a Se vacancy with added F near the interface of amorphous Al2O3 on monolayer WSe2, 1.6 Å into the monolayer WSe2 from interface 1
functional: HSE06+D3(BJ)
remark: one site in one model; includes a wider rearrangement of the stack; this method missed its lab check
ε(+1/-1) − E_VBM (monolayer WSe2): 0.29 eV
ε(-1/-2) − E_VBM (monolayer WSe2): 1.44 eV